Compound  System  Functional  Shortest Zn-Ru distance [Å]  Shortest Zn-Al distance [Å]  Bader charge of the Zn solute [e]  Expansion normal to the boundary, relative to the clean one [Å]
RuAl (CsCl structure) Σ3 (111)[11̄0] STGB containing Zn substituted for Al  boundary loaded with 6.49 solute atoms per nm²  r²SCAN  2.63  3.12  0.36  0.00